DFT results

WC gives RuPtCuAl3 (space group Pmm2) a calculated band gap of 0.00 eV. r2SCAN+D3(BJ)-ATM predicts that RbAg2AuSe2 (space group C2/m) has a calculated band gap of 1.66 eV. HSE gives Sc2Se3 (space group Fddd) (+3% uniaxial strain along [001]) a calculated band gap of 1.42 eV. When unstrained Sc2Se3 (Fddd) is measured, the band gap is 2.13 eV. HSE gives Y2IrZn (space group P4/mmm) a calculated band gap of 0.00 eV.